According to DFT (r2SCAN), Al2InScO6 [Cm, #8] (on the lattice of InGaAl2O6) has a static εr of 14.0.
According to DFT (PBEsol), BeNaAs [P63/mmc, #194] (-2% biaxial strain in the (10-10) plane) has a static εr of 12.0.
According to DFT (PBEsol), C6H28N6S6Ge2 [P-1, #2] (on the lattice of C6H28N6S6Sn2) has a static εr of 6.1.
At the r2SCAN+D3(BJ)-ATM level, yttrium digermanate [P43212, #96] shows a static εr of 10.8.